{"compound": "F/NH-terminated amorphous Si3N4 (4.3 F nm⁻², 4.3 NH nm⁻²)", "system": "reaction N-H* + Hf(MeCp)2Me(OMe) → N-Hf(MeCp)2Me* + MeOH (Hf(MeCp)2Me(OMe) = methoxo(methyl)bis(methylcyclopentadienyl)hafnium), supercell area 1.16 nm², p_gas = 10 Pa", "method": "transition-state theory on ωB97M-V//r²SCAN+rVV10", "remark": "r2SCAN+rVV10 missed its lab check on sticking probabilities; its edge-sharing tetrahedra may be unusually reactive; one patch of a glass that a learned potential made; the slab has a lower form; with estimated vibrations", "log10 of the net rate per site in s⁻¹, ignoring competing reactions (150 °C)": -4.9, "log10 of the net rate per site in s⁻¹, ignoring competing reactions (250 °C)": -4.7, "log10 of the net rate per site in s⁻¹, ignoring competing reactions (350 °C)": -4.5, "log10 of the net rate per site in s⁻¹, ignoring competing reactions (450 °C)": -4.4}
{"compound": "TiN (100), bare", "system": "reaction CCTBA → Co2(CO)5(C6H10)* + CO* (CCTBA = dicobalt hexacarbonyl tert-butylacetylene) at a full inhibitor layer of aniline (bound by aniline → C6H6N* + ½ H2; 4.5 per nm²), less one molecule per cell,, supercell area 1.78 nm², p_gas = 10 Pa", "method": "transition-state theory on rev-vdW-DF2//r²SCAN+rVV10", "remark": "not checked against measurements; the product can fall back, so it assumes a further step that takes 1 s; with estimated vibrations", "log10 of the net rate per site in s⁻¹, ignoring competing reactions (150 °C)": -27.3, "log10 of the net rate per site in s⁻¹, ignoring competing reactions (250 °C)": -25.0, "log10 of the net rate per site in s⁻¹, ignoring competing reactions (350 °C)": -23.4}
{"compound": "bare W(110) slab", "system": "reaction [C3H4F3S]* + HfCl4 → Cl* + [C3H4F3S]HfCl3 at a full inhibitor layer of CF3C2H4SH (bound by CF3C2H4SH → C3H4SF3* + ½ H2; 6.1 per nm²), less one molecule per cell,, supercell area 1.48 nm², p_gas = 10 Pa", "method": "transition-state theory on optB88-vdW//r²SCAN+rVV10", "remark": "not checked against measurements; from a constrained structure, not a true saddle; the reference layer relaxed to a lower form; the top may be a constrained point on the way into the layer; with estimated vibrations", "log10 of the net rate per site in s⁻¹, ignoring competing reactions (150 °C)": -16.0, "log10 of the net rate per site in s⁻¹, ignoring competing reactions (250 °C)": -13.2, "log10 of the net rate per site in s⁻¹, ignoring competing reactions (350 °C)": -11.2}
{"compound": "amorphous HfO2 surface with an OH density of 6.7 nm⁻²", "system": "reaction C8H17S* + H2O → OctSH + OH* at a full inhibitor layer of 1-octanethiol (bound by OctSH + OH* → C8H17S* + H2O; 4.2 per nm²), supercell area 1.19 nm², p_gas = 10 Pa", "method": "transition-state theory on ωB97M-V//r²SCAN+rVV10", "remark": "r2SCAN+rVV10 missed its lab check on layers' densities and losses; one patch of a glass that a learned potential made; the loss may only thin the layer", "log10 of the net rate per site in s⁻¹, ignoring competing reactions (150 °C)": -1.8, "log10 of the net rate per site in s⁻¹, ignoring competing reactions (250 °C)": 2.2, "log10 of the net rate per site in s⁻¹, ignoring competing reactions (350 °C)": 2.2, "log10 of the net rate per site in s⁻¹, ignoring competing reactions (450 °C)": 2.0}